Computed values

the copper magnesium aluminum sulfide Cu<sub>12</sub>MgAl<sub>3</sub>S<sub>16</sub> in I-43m, No. 217 was studied in r2SCAN, where its bulk modulus equals 86 GPa.